* titanium trialuminide (Al3Ti) (I4/mmm, #139), Ti-site Cu, tetragonal D0_22-ordered, space group I4/mmm (No. 139): r2SCAN + defect scattering theory (remark: not checked against measurements) orientationally averaged specific residual resistivity (dilute limit) 44.0 μΩ cm per at.%, a-axis residual resistivity per atomic percent in the dilute limit 39.7 μΩ cm per at.%, dilute-limit defect resistivity per at.% for current along c 52.4 μΩ cm per at.%
* baddeleyite-type hafnium oxide, Fe interstitial defect, charge +2, spin 2, about Ci symmetry, nucleus: Fe with 4 O at 1.94 to 1.98 Å and 2 Hf at 2.54 Å, part of the defect and with the most spin: PBEsol on HSE06 geometries local spin population from Voronoi analysis 3.407 electrons
* amorphous In-Zn oxide (In:Zn = 1:3), O atom (bonded to 2 In and 2 Zn; 2.56 Å from the defect) at an O vacancy (charge +2; the missing O was bonded to 1 In and 3 Zn; nearest metals Zn at 1.9 Å, In at 2.6 Å, Zn at 2.7 Å, Zn at 2.7 Å and Zn at 3.1 Å): LAK on r2SCAN geometries (remark: such values missed their lab check; a learned potential made the glass; the sign means little, as η is near 1) NQCC C_Q for ¹⁷O -2.38 MHz
* Al-doped Si (Fd-3m, 9.2×10²⁰ cm⁻³, 1.85 at.% substitutional Al), periodic dopants in the neutral charge state, lattice vectors of the r2SCAN-relaxed undoped host: r2SCAN (remark: the same calculation in HSE06 missed its lab check) spin-orbit-induced change in the Drude effective mass of the dopant-free host with the same number of holes in rigid bands 1 %
* Al–Ti co-doped polar o-phase HfO2 (Pca2_1) with Al on 12.5% and Ti on 6.25% of cation sites, compensated by vacancies on 3.12% of O sites, no applied stress, one SQS realization with cell contents Hf26Al4Ti2O62: LDA (remark: not checked against measurements; uncertain, as one strain is very soft) polycrystalline bulk modulus in the Hill approximation 183 GPa, polycrystalline shear modulus in the Hill approximation 82 GPa
* adsorbate-free Al(111), Cl atom (bonded to 2 Al of the surface) of the adsorbed product of the step MoCl4* → MoCl3* + Cl* (earlier: MoCl5 dissociates at its bond to Cl), adsorption density 0.91 nm⁻²: RPBE ΔSCF on r2SCAN+rVV10 geometries (remark: not checked against measurements; the product may have lower forms) Cl 2p3/2 BE shift (after adding the work function of the surface without adsorbates, reference: Cl attached to H in HCl vapor) -4.30 eV
* the aqueous cleavage of the Si-H bond of Si(AsH2)(SiH3)(OH)-H (a cluster model of silicon with arsenic) by OH⁻, 3 further explicit waters, etchant at 1 mol/L, associative path: LC-ωPBE-D3(BJ)/SMD//B3LYP-D4 (remark: this method missed its lab check; the change with temperature is unreliable) base-10 logarithm of the per-bond Eyring rate in s⁻¹ at 80 °C and an etchant concentration of 1 mol L⁻¹ 3.5
* first transition state in the aqueous cleavage of the Si-O bond of Si(CH3)3-OH (a cluster model of a low-k organosilicate) by F⁻, 3 further explicit waters, etchant at 1 mol/L, associative path; at this point: Si-F forms: ωB97M-V/SMD//B3LYP-D4 Wiberg bond index of the Si–O bond to the leaving group 0.57, intrinsic atomic orbital (IAO) charge on the Si center 1.56 e, IAO charge on the leaving O -0.85 e, Wiberg bond index of the forming Si–F bond 0.15
* silica (SiO2) (P3121, #152), alpha-quartz form, [0001] tensile test, cell otherwise relaxed: r2SCAN (remark: past the first instability in r2SCAN) lateral strain normal to both the tensile axis and [2-1-10] at 47.5% elongation -11.4 %
* reaction of Al(CH3CH(CH2)CH3)3Cl* with TaCl4* to form Al(CH3CH(CH2)CH3)2Cl* and Ta(CH3CH(CH2)CH3)Cl4* on aluminum-terminated Al3Ta(110): RPBE//rev-vdW-DF2 (remark: this method puts whole depositions too far uphill; the program warned about an electronic state; a pose with a barely broken bond is lower) ΔEr (each adsorbed species calculated separately) 0.65 eV
* aqueous reaction HF + [BF2(OH)(OSiH3)]⁻ → [BF3(OH)]⁻ + SiH3(OH), undissociated solutes at 1 mol L⁻¹ in pure water, no explicit solvent molecules: PBE0-D3(BJ)/SMD//B3LYP-D4 (remark: ωB97M-V favors borates' fluorination far too much, to judge by measurements; the continuum hydrates HF too weakly; continuum solvation is poor at so high a charge) change in Gibbs energy on reaction at 25 °C -46.5 kJ/mol
* the gas-phase dissociative electron attachment e⁻ + Mg(NEtMe)(OH) → Mg(NEtMe)⁻ + OH: PBE0-D3(BJ)//ωB97X-D3(BJ) (remark: not checked against measurements) 0 K thermochemical limit for the reaction 3.37 eV
* short-circuited capacitor of tetragonal P4mm PbTiO3(001) with Ir-terminated IrAl(001) electrodes, 16 cation planes thick, ending in TiO2 below and PbO above, CsCl-type IrAl strained to fit the film, abrupt single-domain model, polarized toward the top interface, planes counted from the interface that the polarization points away from: r2SCAN+rVV10 (remark: not checked against measurements; the electrode is strained by up to 8.3%) N(EF) in cation plane 7 7.9e-06 per eV per cation, N(EF) in cation plane 8 2.9e-07 per eV per cation, N(EF) in cation plane 9 2.7e-06 per eV per cation, N(EF) in cation plane 10 6.7e-07 per eV per cation, N(EF) in cation plane 11 4.4e-05 per eV per cation, N(EF) in cation plane 12 2.6e-05 per eV per cation
* C (Fd-3m), S on C's site, charge +1, 1 unpaired electron, no free-carrier scattering: r2SCAN + T-matrix and Boltzmann transport (remark: this method missed its lab check on dopants that give free carriers; leaves out scattering by the defect's spin or reorientation) critical defect concentration for a 10% drop in κL at 300 K 1.3e+18 cm⁻³, critical defect concentration for a 50% drop in κL at 300 K 2e+19 cm⁻³
* Ru3 cluster adsorbed on monolayer MoSe2, adsorption only, no surface reaction: PBEsol (remark: the same calculation in r2SCAN+rVV10 missed its lab check) energy of the heaped or upright form less the flat-lying form 0.38 eV
* WPt2 (Immm), r2SCAN structure, axes a < b < c: LAK product of bulk resistivity and electron mean free path for current along a, with constant mean free path 5.13 ×10⁻¹⁶ Ω m², ρ₀λ product along b (constant mean free path approximation) 11.2 ×10⁻¹⁶ Ω m², c-axis ρ₀λ figure of merit in the constant-mean-free-path approximation 20.8 ×10⁻¹⁶ Ω m², ratio λ/⟨σ⟩ of mean free path to direction-averaged conductivity (constant λ) 9.03 ×10⁻¹⁶ Ω m²
* LaCp3 adsorbed on bare Cu(111), coverage 1.14 per nm², intact: vdW-DF2 (remark: the same calculation in r2SCAN+rVV10 missed its lab check; at best metastable, as a reacted form is lower in r2SCAN+rVV10) adsorption energy E_ads (negative = exothermic) -0.77 eV
* CoV3 (Pm-3n, #223): r2SCAN + Boltzmann transport with electron-phonon scattering (remark: this method missed its lab check on Hall coefficients for a constant mean free path) low-field Hall coefficient R0 at T = 295 K 1.23 ×10⁻¹⁰ m³/C, μ_Hall (T = 295 K, e-ph scattering only) 5.6 cm²/Vs
* intermediate species in the vapor-phase ligand exchange of TiF4 with Al(CH3)3 producing Ti(CH3)F3 and Al(CH3)2F, 2S+1 = 1, both reactant-side and product-side bonds present: r2SCAN-D4//ωB97X-D3(BJ) (remark: not checked against measurements) relative enthalpy at 298 K (vs. separated reactants) -66.9 kJ/mol
* gas-phase reaction MoOF4 + Si(NH2)(OSiH3)3 → MoO(NHSi(OSiH3)3)F3 + HF, second reactant: a molecular model of an amino group on oxide; surface modeled: silicon oxynitride: ωB97X-D3(BJ) (remark: the new group bends back onto the metal, which a surface may not allow) reaction entropy change ΔS at 298 K and a pressure of 1 bar -53.2 J/(mol K), ΔZPE_rxn -5.0 kJ/mol
* amorphous TiO2 with 4.1 OH per nm², reaction HfCp(NMe2)3 → Hf(C5H5)(NMe2)2* + NMe2* (HfCp(NMe2)3 = (cyclopentadienyl)tris(dimethylamido)hafnium), 1.46 nm² cell: r2SCAN+rVV10 (remark: this method missed its lab check on barriers; a higher saddle may lie on the way; one patch of a glass that a learned potential made) TS energy relative to separated reactants -1.71 eV
* (21-31) twin interface in hcp Re: r2SCAN (remark: this method missed its lab check) grain-boundary energy γGB 1.663 J/m², interface excess volume per area 0.17 Å
* polar orthorhombic (Pca21) HfO2 with Mg on 3.12% of the cation sites and compensating vacancies on 1.56% of the O sites, (001) film at -2% biaxial strain, one quasi-random Hf31MgO63 cell, uniform polarization reversal with the polar and spacer layers swapping roles: r2SCAN+rVV10 (remark: this method missed its lab check; real films switch at far lower fields) intrinsic switching field from the maximum slope of the energy path, forward 17.1 MV/cm, intrinsic coercive field from max. dE/dP along the path, backward switching 15.4 MV/cm
* doubly H-occupied O vacancy in amorphous indium gallium zinc oxide (In:Ga:Zn = 2:1:2): DD-PBE0 (remark: a learned potential made the glass; not checked against measurements; a larger cell would probably lower r2SCAN's barrier at some sites) RMS deviation from the site average of the lowest one-jump barrier in charge state 0, from two M–H to one M–H and one OH (M = metal) 0.36 eV, scatter across sites (one standard deviation) of the lowest single-hop barrier to association of two cation-bound H atoms into H2 in charge state 0 0.41 eV
* gaseous SnMe2(tBu), name: (tert-butyl)dimethyltin: ωB97M-V//ωB97X-D3(BJ) energy of the optimised cation relative to the vertically ionised molecule -0.84 eV, E(anion//anion) − E(anion//neutral) -0.55 eV
* Si(100)-(2×1):H with one H per dimer atom, etch step (*Si)2(*SiH)SiF + HF(g) + H2O(g) → (*Si)2SiF2 + *SiH2 + H2O(g) (HF breaking the Si-Si dimer bond, with H2O as the proton's relay; biaxially strained by -2%), 1.14 nm² surface cell: transition-state theory on rev-vdW-DF2//r2SCAN+rVV10 (remark: r2SCAN+rVV10 missed its lab check on barriers) log10 of the rate constant in s⁻¹ for reaction from the adsorbed state at 25 °C -6.2, log10 of the rate constant in s⁻¹ for reaction from the adsorbed state at 250 °C 1.1, log10 of the rate constant in s⁻¹ for reaction from the adsorbed state at 600 °C 5.0
* a-InGaZnO4 (cooling rate 270 K/ps), Zn atom (bonded to 4 O; 3.82 Å from the defect) at an O vacancy holding one H (charge -1; as H on metal; the missing O was bonded to 2 In and 1 Ga; nearest metals Ga at 1.6 Å, In at 2.1 Å, In at 2.7 Å, Ga at 3.5 Å and Ga at 3.6 Å): r2SCAN (remark: such values missed their lab check; a learned potential made the glass; it may ionize in a larger cell; metals trap two of the electrons, and in HSE06 such forms are almost never as stable as charge +1) ⁶⁷Zn quadrupolar coupling constant C_Q 12.9 MHz, quadrupolar asymmetry parameter ηQ 0.51
* B3 aluminum arsenide, Al-site Co, total magnetic moment 2 μB for q = 0 and 3 μB for q = -1: HISS (remark: this method missed its lab check) trap level Et − Ev (0/-) 0.29 eV, trap depth Ec − Et (0/-) 2.09 eV
* two-atom system of uncharged Sb and Pb in free space, ΔE = E_pair − ΣE_atom, lowest electronic state identified: scalar-relativistic ωB97M-V (remark: not checked against measurements; lacks spin-orbit coupling, which matters here) potential energy of interaction with the atoms 1.2 Å apart 150.7 eV, potential energy of interaction with the atoms 1.3 Å apart 97.77 eV, potential energy of interaction with the atoms 1.4 Å apart 63.85 eV, potential energy of interaction with the atoms 1.5 Å apart 41.75 eV, potential energy of interaction with the atoms 1.6 Å apart 27.11 eV, potential energy of interaction with the atoms 1.8 Å apart 10.64 eV
* bare NiAl(110) following fluorine adsorption, 8.7 × 10¹⁴ cm⁻² F added, 0.92 nm² surface cell: r2SCAN+rVV10 (remark: a rebuilt layer, which a real surface needn't reach) Bader charge before modification (mean), lifted surface Al bonded to 2 added F 2.00 e, mean q_Bader(Al) after modification, lifted surface Al bonded to 2 added F atoms 2.12 e, average length of the intact Al–Ni back bonds before surface modification (lifted surface Al bonded to 2 added F) 2.381 Å, d_avg of uncleaved aluminum–nickel back bonds once the surface is modified (lifted surface Al carrying 2 added F) 2.323 Å
* clean ruthenium (0001) surface, reaction Ru(chd)(CO)3 → Ru(chd)(CO)2* + CO* (Ru(chd)(CO)3 = tricarbonyl(1,3-cyclohexadiene)ruthenium) at a full inhibitor layer of (dimethylamino)trimethylsilane (bound by SiMe3(NMe2) → SiC5H14N* + ½ H2; 1.9 per nm²), less one molecule per cell,, 1.57 nm² supercell: optB88-vdW//r2SCAN+rVV10 (remark: not checked against measurements; the inhibitors move aside, over an unknown barrier) TS energy relative to separated reactants -3.29 eV, barrier height measured from the adsorbed state 0.08 eV, inhibitor-induced shift in transition-state energy (inhibited minus uninhibited surface, each at its best site) -0.06 eV, E(adsorbed products) − E(separated reactants) -3.93 eV
* wurtzite GaN with Sr on 12.5% of the cation sites and Ti on 12.5% of the cation sites, stress-free, one quasi-random Ga36Sr6Ti6N48 cell: r2SCAN+rVV10 (remark: this method missed its lab check) optical dielectric constant normal to the c-axis 6.11, optical dielectric constant along the c-axis 6.27